DFT results

Compound; Case; Method; Remark; Mean effective co-ordination number of strontium; Mean Sr–ligand bond length [angstrom]; Average atoms-in-molecules (AIM) charge on strontium [e]; Smallest separation between strontium and a vacant oxygen site [angstrom]; Mean change of the bond vectors well away from the dopants [angstrom]
free-standing (111) slab of monoclinic (P21/c) ZrO2 with 6 cation layers; 1 substitutional Sr (surface-layer Zr site) and 1 V_O per 49 Å² supercell, clean slab; r2SCAN+rVV10; not checked against measurements; 5.0; 2.474; 1.64; 1.90; 0.01